First-principles data

[r2SCAN] additional silver atom in the amorphous La2Si2O7 matrix, charge q = +2, EF − E_VBM = Eg/2, mean of the per-cell minimum-energy sites (remark: not checked against measurements; a learned potential made the glass; the glass settled further in some cells): solution energy (against bulk Ag) = 3.01 eV, solution energy (against a free Ag atom) = 0.13 eV
[r2SCAN] Sc-Al compound ScAl (space group Pm-3m, No. 221), boron trapped by the scandium vacancy, B with 4 Al and 3 Sc neighbors, incl. vacancy formation, μ_B from α-rhombohedral B, μ_Sc from pure Sc (remark: not checked against measurements; a site further from the vacancy may bind it more): solution energy (without zero-point energy) = 2.66 eV
[r²SCAN on HSE06 geometries] aluminum nitride, nearest-neighbor Zr_Al–Hf_Al pair, charge 0, spin 1, about Cs symmetry, nucleus: N with 3 Al at 1.89 to 1.90 Å, 1 Hf at 2.10 Å and 1 Zr at 2.79 Å, 2.79 Å from the atom with the most spin (remark: the ground state is unsure; in a test radical the isotropic part was over 25% off the all-electron value): isotropic ¹⁴N hyperfine coupling a = 2.83 MHz, axial ¹⁴N hyperfine coupling b (A∥ = a + 2b) = -0.72 MHz
[r²SCAN-D4//ωB97X-D3(BJ)] vapor-phase ligand metathesis of Si(CH3)3(OCH3) with Al(CH3)3 giving Si(CH3)4 and Al(CH3O)(CH3)2 (remark: not checked against measurements): activation enthalpy at 298 K (from separated reactants, singlet path) = 41.6 kJ/mol
[ωB97X-D3(BJ)] reaction of RuOF4 with SiHCl3 to form RuO(SiCl3)F3 and HF in the gas phase: activation entropy at 298 K and 1 bar (from separated reactants, singlet path) = -164.0 J/(mol K), zero-point contribution to the activation enthalpy (from separated reactants, singlet path) = -5.8 kJ/mol
[one-shot HSE06 on r²SCAN+rVV10 orbitals and geometries] freestanding (001)-oriented monoclinic Hf0.5Zr0.5O2 (P21/c) thin film with a thickness of 6 cation layers, alternate Hf and Zr planes, 2×1 cell, no passivation, 2 In for Hf and 1 V_O per 53 Å² of cell area, dopants just beneath the outermost cation layer of the face with the lower vacuum level before doping (remark: not checked against measurements; includes a lasting rearrangement of the host): solution energy (taking up bixbyite In2O3 and giving off monoclinic HfO2) = 0.682 eV per In
[HSE06] magnesium oxide, nearest-neighbor F_O–F_O pair, charge +1, spin 1/2, about D2h symmetry, nucleus: F with 4 Mg at 2.03 to 2.19 Å, part of the defect, 2.4 Å from the atom with the most spin, mean of 2 alike (remark: this charge is never the stable one; in a test radical the isotropic part was over 25% off the all-electron value): isotropic ¹⁹F hyperfine coupling a = 1583 MHz, axial ¹⁹F hyperfine coupling b (A∥ = a + 2b) = 49.0 MHz
[DD-r²SCAN] bixbyite scandium oxide, point defect Zr_Sc, 6-fold O-coordinated Sc site, mean distance 2.12 Å, total magnetic moment 0 μB for q = +1 and 1 μB for q = 0 (remark: one charge is never the lowest (negative U); from an extrapolated curve; such values missed their lab check): relaxation energy (charge 0, from the geometry of charge +1) = 1.19 eV, Huang Rhys factor (charge 0, from the geometry of charge +1) = 26